Simulation summary

crystal; space group; method; remark; result
MgGa2PbN4; I-42m; DFT (PBEsol); -; "harmonic mean of the directional hole effective masses 0.220 m_e; shear modulus (VRH average) 70.36 GPa; E_Hill 181.5 GPa; elastic stiffness constant C11 189.7 GPa; elastic stiffness constant C12 120.1 GPa"
monoclinic ordered AlTe0.75S0.25; Cm; r2SCAN+D3(BJ); -; "harmonic mean of the directional hole effective masses 0.488 m_e; highest zone-center phonon frequency of the computed cell 453.4 cm-1; mixing enthalpy with respect to P-3m1 AlTe and P-3m1 AlS 42.84 meV per atom"
tetragonal NaLi2KI4; I-42m; mBEEF; doubtful; harmonic mean of the directional hole effective masses 2.170 m_e
orthorhombic Cs2SI2Cl2Br2; Fmmm; DFT (r2SCAN); -; "harmonic mean of the directional hole effective masses 0.341 m_e; highest zone-center phonon frequency of the computed cell 264.6 cm-1"
triclinic AgCuIn2SeSTe2; P1; DFT (r2SCAN); -; "harmonic mean of the directional hole effective masses 0.162 m_e; highest zone-center phonon frequency of the computed cell 282.4 cm-1; mixing enthalpy with respect to C2 AgCuIn2Se2Te2 and C2 AgCuIn2S2Te2 -1.064 meV per atom"
Mg2Zn3CdSe4Te2; Cm; DFT (PBEsol); -; "harmonic mean of the directional hole effective masses 0.322 m_e; shear modulus (VRH average) 18.01 GPa; E_Hill 48.18 GPa; highest zone-center phonon frequency of the computed cell 315.8 cm-1; mixing enthalpy with respect to P3m1 MgZn2Se2Te and P3m1 MgCd2Se2Te 2.218 meV per atom; isotropic Poisson ratio (VRH) 0.338"
Lu6WS12; R-3; DFT (r2SCAN); -; harmonic mean of the directional hole effective masses 0.530 m_e
trigonal MgPb2SSe2; P-3m1; DFT (PBEsol); -; "harmonic mean of the directional hole effective masses 0.163 m_e; shear modulus (VRH average) 30.12 GPa; E_Hill 77.30 GPa; elastic stiffness constant C11 93.76 GPa; elastic stiffness constant C12 37.37 GPa"
triclinic Sr2In2Al2Te5Se3; P1; DFT (PBEsol); -; "harmonic mean of the directional hole effective masses 0.638 m_e; shear modulus (VRH average) 14.96 GPa; E_Hill 37.80 GPa; highest zone-center phonon frequency of the computed cell 348.0 cm-1; mixing enthalpy with respect to P4/nbm SrInAlTe4 and P4/nbm SrInAlSe4 14.69 meV per atom; isotropic Poisson ratio (VRH) 0.263"
Ca2ZrTiO6; C2/m; AM05; doubtful; harmonic mean of the directional hole effective masses 2.137 m_e
triclinic KB3S5; P1; BEEF-vdW; doubtful; harmonic mean of the directional hole effective masses 5.488 m_e
rhombohedral ordered AlAs0.25Sb0.75; R3m; DFT (PBEsol); -; "harmonic mean of the directional hole effective masses 0.184 m_e; shear modulus (VRH average) 30.61 GPa; E_Hill 77.86 GPa; elastic stiffness constant C11 102.2 GPa; elastic stiffness constant C12 35.80 GPa"
LaRuBiO6; P312; DFT (PBEsol); doubtful: the gap is so narrow that the bands may be inverted; harmonic mean of the directional hole effective masses 1.711 m_e
rhombohedral BaSrAsBr; R3m; DFT (r2SCAN); doubtful; harmonic mean of the directional hole effective masses 1.625 m_e
AuCNS; Pnnm; DFT (r2SCAN); doubtful; harmonic mean of the directional hole effective masses 0.819 m_e
CuAgCd2Ga2Se6; P1; hybrid DFT (HSE06); doubtful; harmonic mean of the directional hole effective masses 0.271 m_e
trigonal RbScGeBr6; P312; DFT (PBEsol); doubtful: two programs disagree under PBEsol; harmonic mean of the directional hole effective masses 5.574 m_e
monoclinic GaAlNSb; Cc; DFT (r2SCAN); doubtful; harmonic mean of the directional hole effective masses 1.338 m_e
monoclinic LiAl2S3I; Cm; mTASK; doubtful; harmonic mean of the directional hole effective masses 0.788 m_e
monoclinic TaNb2Te6H3; Cm; DFT (LDA); doubtful; harmonic mean of the directional hole effective masses 0.380 m_e
ScAlTa2O8; P2/m; HLE17; -; harmonic mean of the directional hole effective masses 2.237 m_e
MgZrIrAl; F-43m; DFT (r2SCAN); -; "harmonic mean of the directional hole effective masses 0.602 m_e; shear modulus (VRH average) 67.95 GPa; E_Hill 177.3 GPa; elastic stiffness constant C11 200.2 GPa; elastic stiffness constant C12 127.0 GPa"
tetragonal MgCuAgHfTe4; I-4; optB88-vdW; -; harmonic mean of the directional hole effective masses 0.871 m_e
AgInSiSe4; I-4; r2SCAN+D3(BJ); -; harmonic mean of the directional hole effective masses 1.071 m_e